Calculated properties

r2SCAN + Boltzmann transport with a constant relaxation time predicts that ZrCu4Ag (F-43m) (r2SCAN structure) (remark: this method missed its lab check on Hall coefficients for a constant mean free path; the mean Hall coefficient's sign depends on the scattering that is assumed) has an ordinary weak-field Hall coefficient at 295 K (negative if electron-like) of -0.442 ×10⁻¹⁰ m³/C.
LAK + Boltzmann transport with a constant mean free path predicts that Hg$_2$Ca (#191) (r2SCAN-optimized geometry) (remark: the same calculation in r2SCAN missed its lab check) has an ordinary weak-field Hall coefficient at 295 K (negative if electron-like) (field along a) of 0.566 ×10⁻¹⁰ m³/C, an ordinary weak-field Hall coefficient at 295 K (negative if electron-like) (field along c) of 9.24 ×10⁻¹⁰ m³/C and an ordinary weak-field Hall coefficient at 295 K (negative if electron-like) (averaged over directions) of 3.46 ×10⁻¹⁰ m³/C.
LAK + Boltzmann transport with a constant mean free path gives AgScGe (#189) (r2SCAN-optimized geometry) (remark: the same calculation in r2SCAN missed its lab check; the mean Hall coefficient's sign depends on the scattering that is assumed; so anisotropic that a polycrystal's value can lie far from the mean) an ordinary weak-field Hall coefficient at 295 K (negative if electron-like) (field along a) of -43.1 ×10⁻¹⁰ m³/C, an ordinary weak-field Hall coefficient at 295 K (negative if electron-like) (field along c) of 64.1 ×10⁻¹⁰ m³/C and an ordinary weak-field Hall coefficient at 295 K (negative if electron-like) (averaged over directions) of -7.38 ×10⁻¹⁰ m³/C.
r2SCAN + Boltzmann transport with a constant relaxation time gives Sn$_3$GaZr$_5$ (#193) (r2SCAN-optimized geometry) (remark: this method missed its lab check on Hall coefficients for a constant mean free path; the mean Hall coefficient's sign depends on the scattering that is assumed; may not be converged; so anisotropic that a polycrystal's value can lie far from the mean) an ordinary weak-field Hall coefficient at 295 K (negative if electron-like) (field along a) of 0.069 ×10⁻¹⁰ m³/C, an ordinary weak-field Hall coefficient at 295 K (negative if electron-like) (field along c) of 4.01 ×10⁻¹⁰ m³/C and an ordinary weak-field Hall coefficient at 295 K (negative if electron-like) (averaged over directions) of 1.38 ×10⁻¹⁰ m³/C.
r2SCAN + Boltzmann transport with a constant relaxation time predicts that B2 FeTi (r2SCAN-optimized geometry) (remark: this method missed its lab check on Hall coefficients for a constant mean free path) has an ordinary weak-field Hall coefficient at 295 K (negative if electron-like) of 7.27 ×10⁻¹⁰ m³/C.
LAK + Boltzmann transport with a constant mean free path predicts that Al6Re (Cmcm) (r2SCAN structure, axes b < a < c) (remark: the same calculation in r2SCAN missed its lab check; the mean Hall coefficient's sign depends on the scattering that is assumed; so anisotropic that a polycrystal's value can lie far from the mean) has an ordinary weak-field Hall coefficient at 295 K (negative if electron-like) (field along a) of -1.09 ×10⁻¹⁰ m³/C, an ordinary weak-field Hall coefficient at 295 K (negative if electron-like) (field along b) of -2.26 ×10⁻¹⁰ m³/C, an ordinary weak-field Hall coefficient at 295 K (negative if electron-like) (field along c) of 0.409 ×10⁻¹⁰ m³/C and an ordinary weak-field Hall coefficient at 295 K (negative if electron-like) (averaged over directions) of -0.979 ×10⁻¹⁰ m³/C.
HSE06 + Boltzmann transport with a constant relaxation time gives GaRhZr (#189) (r2SCAN-optimized geometry) (remark: the same calculation in r2SCAN missed its lab check on Hall coefficients for a constant mean free path; so anisotropic that a polycrystal's value can lie far from the mean) an ordinary weak-field Hall coefficient at 295 K (negative if electron-like) (field along a) of -1.60 ×10⁻¹⁰ m³/C, an ordinary weak-field Hall coefficient at 295 K (negative if electron-like) (field along c) of 6.65 ×10⁻¹⁰ m³/C and an ordinary weak-field Hall coefficient at 295 K (negative if electron-like) (averaged over directions) of 1.15 ×10⁻¹⁰ m³/C.
PBEsol + Boltzmann transport with a constant relaxation time gives La3TiBi5 (P63/mcm) (r2SCAN structure) (remark: the same calculation in r2SCAN missed its lab check on Hall coefficients for a constant mean free path; without dispersion, so weakly bound layers or chains may lie too far apart; the mean Hall coefficient's sign depends on the scattering that is assumed; so anisotropic that a polycrystal's value can lie far from the mean) an ordinary weak-field Hall coefficient at 295 K (negative if electron-like) (field along a) of 11.4 ×10⁻¹⁰ m³/C, an ordinary weak-field Hall coefficient at 295 K (negative if electron-like) (field along c) of -19.4 ×10⁻¹⁰ m³/C and an ordinary weak-field Hall coefficient at 295 K (negative if electron-like) (averaged over directions) of 1.15 ×10⁻¹⁰ m³/C.
PBEsol + Boltzmann transport with a constant mean free path predicts that Bi2PdO4 (I4cm) (r2SCAN structure) (remark: the same calculation in r2SCAN missed its lab check; it has a gap, or nearly one, in some functional, so may be no metal) has an ordinary weak-field Hall coefficient at 295 K (negative if electron-like) (field along a) of 9.43 ×10⁻¹⁰ m³/C, an ordinary weak-field Hall coefficient at 295 K (negative if electron-like) (field along c) of -36.8 ×10⁻¹⁰ m³/C and an ordinary weak-field Hall coefficient at 295 K (negative if electron-like) (averaged over directions) of -5.96 ×10⁻¹⁰ m³/C.
LAK + Boltzmann transport with a constant mean free path predicts that Sn$_6$Au$_4$K (#70) (r2SCAN-relaxed structure, a < b < c) (remark: the same calculation in r2SCAN missed its lab check; so anisotropic that a polycrystal's value can lie far from the mean) has an ordinary weak-field Hall coefficient at 295 K (negative if electron-like) (field along a) of 14.8 ×10⁻¹⁰ m³/C, an ordinary weak-field Hall coefficient at 295 K (negative if electron-like) (field along b) of 6.15 ×10⁻¹⁰ m³/C, an ordinary weak-field Hall coefficient at 295 K (negative if electron-like) (field along c) of 6.25 ×10⁻¹⁰ m³/C and an ordinary weak-field Hall coefficient at 295 K (negative if electron-like) (averaged over directions) of 9.08 ×10⁻¹⁰ m³/C.
HSE06 + Boltzmann transport with a constant mean free path predicts that Be$_{12}$Pd (#139) (r2SCAN-optimized geometry) (remark: the same calculation in r2SCAN missed its lab check; a component's sign depends on the scattering that is assumed) has an ordinary weak-field Hall coefficient at 295 K (negative if electron-like) (field along a) of 4.10 ×10⁻¹⁰ m³/C, an ordinary weak-field Hall coefficient at 295 K (negative if electron-like) (field along c) of 3.34 ×10⁻¹⁰ m³/C and an ordinary weak-field Hall coefficient at 295 K (negative if electron-like) (averaged over directions) of 3.84 ×10⁻¹⁰ m³/C.
r2SCAN + Boltzmann transport with a constant relaxation time gives InNi$_2$Y$_2$ (#65) (DFT-r2SCAN optimised structure, c$_0$ < a$_0$ < b$_0$) (remark: this method missed its lab check on Hall coefficients for a constant mean free path; a component's sign depends on the scattering that is assumed; so anisotropic that a polycrystal's value can lie far from the mean) an ordinary weak-field Hall coefficient at 295 K (negative if electron-like) (field along a) of -2.64 ×10⁻¹⁰ m³/C, an ordinary weak-field Hall coefficient at 295 K (negative if electron-like) (field along b) of -0.149 ×10⁻¹⁰ m³/C, an ordinary weak-field Hall coefficient at 295 K (negative if electron-like) (field along c) of -1.22 ×10⁻¹⁰ m³/C and an ordinary weak-field Hall coefficient at 295 K (negative if electron-like) (averaged over directions) of -1.34 ×10⁻¹⁰ m³/C.
PBEsol + Boltzmann transport with a constant mean free path gives beta-AlLi (r2SCAN-optimized geometry) (remark: the same calculation in r2SCAN missed its lab check; the mean Hall coefficient's sign depends on the scattering that is assumed) an ordinary weak-field Hall coefficient at 295 K (negative if electron-like) of -2.18 ×10⁻¹⁰ m³/C.
r2SCAN + Boltzmann transport with electron-phonon scattering gives Co$_2$ZrSi$_2$ (#139) (remark: this method missed its lab check on Hall coefficients for a constant mean free path) an ordinary weak-field Hall coefficient at 295 K (negative if electron-like) (field along a) of 1.66 ×10⁻¹⁰ m³/C, an ordinary weak-field Hall coefficient at 295 K (negative if electron-like) (field along c) of 2.18 ×10⁻¹⁰ m³/C, an ordinary weak-field Hall coefficient at 295 K (negative if electron-like) (averaged over directions) of 1.83 ×10⁻¹⁰ m³/C and a phonon-limited Hall mobility at 295 K (from the means over directions) of 15 cm²/(V s).
RPBE + Boltzmann transport with electron-phonon scattering gives CsCl-type GaRh (remark: the same calculation in r2SCAN missed its lab check on Hall coefficients for a constant mean free path) an ordinary weak-field Hall coefficient at 295 K (negative if electron-like) of 0.771 ×10⁻¹⁰ m³/C and a phonon-limited Hall mobility at 295 K of 5.3 cm²/(V s).
r2SCAN + Boltzmann transport with a constant mean free path predicts that HfMoGe (Pnma) (r2SCAN structure, axes b < a < c) (remark: this method missed its lab check; a component's sign depends on the scattering that is assumed; the bands' parts of the mean Hall coefficient nearly cancel, so unequal scattering could change even its sign) has an ordinary weak-field Hall coefficient at 295 K (negative if electron-like) (field along a) of 0.365 ×10⁻¹⁰ m³/C, an ordinary weak-field Hall coefficient at 295 K (negative if electron-like) (field along b) of -3.99 ×10⁻¹⁰ m³/C, an ordinary weak-field Hall coefficient at 295 K (negative if electron-like) (field along c) of -1.18 ×10⁻¹⁰ m³/C and an ordinary weak-field Hall coefficient at 295 K (negative if electron-like) (averaged over directions) of -1.60 ×10⁻¹⁰ m³/C.
r2SCAN + Boltzmann transport with a constant relaxation time predicts that CsCl-type InPd (r2SCAN-optimized geometry) (remark: this method missed its lab check on Hall coefficients for a constant mean free path) has an ordinary weak-field Hall coefficient at 295 K (negative if electron-like) of 0.458 ×10⁻¹⁰ m³/C.
PBEsol + Boltzmann transport with a constant mean free path predicts that Ir$_2$LaAs$_2$ (#129) (r2SCAN-optimized geometry) (remark: the same calculation in r2SCAN missed its lab check) has an ordinary weak-field Hall coefficient at 295 K (negative if electron-like) (field along a) of 0.966 ×10⁻¹⁰ m³/C, an ordinary weak-field Hall coefficient at 295 K (negative if electron-like) (field along c) of 4.75 ×10⁻¹⁰ m³/C and an ordinary weak-field Hall coefficient at 295 K (negative if electron-like) (averaged over directions) of 2.23 ×10⁻¹⁰ m³/C.
r2SCAN + Boltzmann transport with a constant mean free path gives PdYSi (#59) (relaxed using the r2SCAN functional, a the shortest axis and b the longest) (remark: this method missed its lab check; a component's sign depends on the scattering that is assumed; so anisotropic that a polycrystal's value can lie far from the mean) an ordinary weak-field Hall coefficient at 295 K (negative if electron-like) (field along a) of -0.864 ×10⁻¹⁰ m³/C, an ordinary weak-field Hall coefficient at 295 K (negative if electron-like) (field along b) of 9.20 ×10⁻¹⁰ m³/C, an ordinary weak-field Hall coefficient at 295 K (negative if electron-like) (field along c) of 3.85 ×10⁻¹⁰ m³/C and an ordinary weak-field Hall coefficient at 295 K (negative if electron-like) (averaged over directions) of 4.06 ×10⁻¹⁰ m³/C.
r2SCAN + SOC + Boltzmann transport with a constant mean free path gives InPtSr (#62) (r²SCAN geometry, b < a < c setting) (remark: the same calculation in r2SCAN missed its lab check; so anisotropic that a polycrystal's value can lie far from the mean) an ordinary weak-field Hall coefficient at 295 K (negative if electron-like) (field along a) of 4.40 ×10⁻¹⁰ m³/C, an ordinary weak-field Hall coefficient at 295 K (negative if electron-like) (field along b) of -5.23 ×10⁻¹⁰ m³/C, an ordinary weak-field Hall coefficient at 295 K (negative if electron-like) (field along c) of 3.93 ×10⁻¹⁰ m³/C and an ordinary weak-field Hall coefficient at 295 K (negative if electron-like) (averaged over directions) of 1.03 ×10⁻¹⁰ m³/C.
HSE06 + Boltzmann transport with a constant mean free path predicts that HfP$_2$ (#62) (r²SCAN geometry, b < a < c setting) (remark: the same calculation in r2SCAN missed its lab check; the mean Hall coefficient's sign depends on the scattering that is assumed; so anisotropic that a polycrystal's value can lie far from the mean) has an ordinary weak-field Hall coefficient at 295 K (negative if electron-like) (field along a) of 35.4 ×10⁻¹⁰ m³/C, an ordinary weak-field Hall coefficient at 295 K (negative if electron-like) (field along b) of -29.0 ×10⁻¹⁰ m³/C, an ordinary weak-field Hall coefficient at 295 K (negative if electron-like) (field along c) of 11.8 ×10⁻¹⁰ m³/C and an ordinary weak-field Hall coefficient at 295 K (negative if electron-like) (averaged over directions) of 6.08 ×10⁻¹⁰ m³/C.
LAK + Boltzmann transport with a constant mean free path gives AlSrGe (#187) (r2SCAN-optimized geometry) (remark: the same calculation in r2SCAN missed its lab check; the lattice has imaginary phonons at 295 K in one or more functionals; the mean Hall coefficient's sign depends on the scattering that is assumed) an ordinary weak-field Hall coefficient at 295 K (negative if electron-like) (field along a) of 0.086 ×10⁻¹⁰ m³/C, an ordinary weak-field Hall coefficient at 295 K (negative if electron-like) (field along c) of -2.88 ×10⁻¹⁰ m³/C and an ordinary weak-field Hall coefficient at 295 K (negative if electron-like) (averaged over directions) of -0.902 ×10⁻¹⁰ m³/C.
HSE06 + Boltzmann transport with a constant relaxation time gives SnP3 (R-3m) (r2SCAN structure) (remark: the same calculation in r2SCAN missed its lab check on Hall coefficients for a constant mean free path) an ordinary weak-field Hall coefficient at 295 K (negative if electron-like) (field along a) of -8.00 ×10⁻¹⁰ m³/C, an ordinary weak-field Hall coefficient at 295 K (negative if electron-like) (field along c) of -5.36 ×10⁻¹⁰ m³/C and an ordinary weak-field Hall coefficient at 295 K (negative if electron-like) (averaged over directions) of -7.12 ×10⁻¹⁰ m³/C.
r2SCAN + SOC + Boltzmann transport with a constant mean free path predicts that W$_2$As$_3$ (#12) (r2SCAN-relaxed structure, b < c < a) (remark: the same calculation in r2SCAN missed its lab check; a component's sign depends on the scattering that is assumed) has an ordinary weak-field Hall coefficient at 295 K (negative if electron-like) (averaged over directions) of -0.933 ×10⁻¹⁰ m³/C.
r2SCAN + SOC + Boltzmann transport with a constant relaxation time gives Pb$_2$Rh (#140) (r2SCAN-optimized geometry) (remark: the same calculation in r2SCAN missed its lab check on Hall coefficients for a constant mean free path; the mean Hall coefficient's sign depends on the scattering that is assumed) an ordinary weak-field Hall coefficient at 295 K (negative if electron-like) (field along a) of 7.62 ×10⁻¹⁰ m³/C, an ordinary weak-field Hall coefficient at 295 K (negative if electron-like) (field along c) of -0.376 ×10⁻¹⁰ m³/C and an ordinary weak-field Hall coefficient at 295 K (negative if electron-like) (averaged over directions) of 4.96 ×10⁻¹⁰ m³/C.
HSE06 + Boltzmann transport with a constant mean free path predicts that ZrP2 (Pnma) (r2SCAN structure, axes b < a < c) (remark: the same calculation in r2SCAN missed its lab check; the mean Hall coefficient's sign depends on the scattering that is assumed; so anisotropic that a polycrystal's value can lie far from the mean) has an ordinary weak-field Hall coefficient at 295 K (negative if electron-like) (field along a) of 31.4 ×10⁻¹⁰ m³/C, an ordinary weak-field Hall coefficient at 295 K (negative if electron-like) (field along b) of -38.0 ×10⁻¹⁰ m³/C, an ordinary weak-field Hall coefficient at 295 K (negative if electron-like) (field along c) of 3.61 ×10⁻¹⁰ m³/C and an ordinary weak-field Hall coefficient at 295 K (negative if electron-like) (averaged over directions) of -0.981 ×10⁻¹⁰ m³/C.
LAK + Boltzmann transport with a constant mean free path gives SrAg5 (P6/mmm) (r2SCAN structure) (remark: the same calculation in r2SCAN missed its lab check) an ordinary weak-field Hall coefficient at 295 K (negative if electron-like) (field along a) of -1.18 ×10⁻¹⁰ m³/C, an ordinary weak-field Hall coefficient at 295 K (negative if electron-like) (field along c) of -2.67 ×10⁻¹⁰ m³/C and an ordinary weak-field Hall coefficient at 295 K (negative if electron-like) (averaged over directions) of -1.67 ×10⁻¹⁰ m³/C.
PBEsol + Boltzmann transport with a constant mean free path predicts that YRh2B2C (I4/mmm) (r2SCAN structure) (remark: the same calculation in r2SCAN missed its lab check) has an ordinary weak-field Hall coefficient at 295 K (negative if electron-like) (field along a) of 2.50 ×10⁻¹⁰ m³/C, an ordinary weak-field Hall coefficient at 295 K (negative if electron-like) (field along c) of 3.03 ×10⁻¹⁰ m³/C and an ordinary weak-field Hall coefficient at 295 K (negative if electron-like) (averaged over directions) of 2.68 ×10⁻¹⁰ m³/C.
LAK + Boltzmann transport with a constant relaxation time gives Li2MgIn (Fm-3m) (r2SCAN structure) (remark: the same calculation in r2SCAN missed its lab check on Hall coefficients for a constant mean free path) an ordinary weak-field Hall coefficient at 295 K (negative if electron-like) of 0.975 ×10⁻¹⁰ m³/C.
r2SCAN + SOC + Boltzmann transport with a constant mean free path predicts that Ru$_3$LaB$_2$ (#191) (r2SCAN-optimized geometry) (remark: the same calculation in r2SCAN missed its lab check) has an ordinary weak-field Hall coefficient at 295 K (negative if electron-like) (field along a) of 0.962 ×10⁻¹⁰ m³/C, an ordinary weak-field Hall coefficient at 295 K (negative if electron-like) (field along c) of 0.318 ×10⁻¹⁰ m³/C and an ordinary weak-field Hall coefficient at 295 K (negative if electron-like) (averaged over directions) of 0.747 ×10⁻¹⁰ m³/C.
r2SCAN + Boltzmann transport with a constant mean free path gives La$_4$C$_2$Br$_5$ (#71) (r2SCAN-relaxed structure, a < b < c) (remark: this method missed its lab check; without dispersion, so weakly bound layers or chains may lie too far apart; a component's sign depends on the scattering that is assumed; may not be converged; so anisotropic that a polycrystal's value can lie far from the mean; numerically unsure, as it hardly conducts in one direction) an ordinary weak-field Hall coefficient at 295 K (negative if electron-like) (field along a) of 6.03 ×10⁻¹⁰ m³/C, an ordinary weak-field Hall coefficient at 295 K (negative if electron-like) (field along b) of -24.9 ×10⁻¹⁰ m³/C, an ordinary weak-field Hall coefficient at 295 K (negative if electron-like) (field along c) of -14.9 ×10⁻¹⁰ m³/C and an ordinary weak-field Hall coefficient at 295 K (negative if electron-like) (averaged over directions) of -11.3 ×10⁻¹⁰ m³/C.
r2SCAN + Boltzmann transport with a constant relaxation time gives Sc2Ru12P7 (P-6) (r2SCAN structure) (remark: this method missed its lab check on Hall coefficients for a constant mean free path; so anisotropic that a polycrystal's value can lie far from the mean) an ordinary weak-field Hall coefficient at 295 K (negative if electron-like) (field along a) of 0.010 ×10⁻¹⁰ m³/C, an ordinary weak-field Hall coefficient at 295 K (negative if electron-like) (field along c) of 4.29 ×10⁻¹⁰ m³/C and an ordinary weak-field Hall coefficient at 295 K (negative if electron-like) (averaged over directions) of 1.44 ×10⁻¹⁰ m³/C.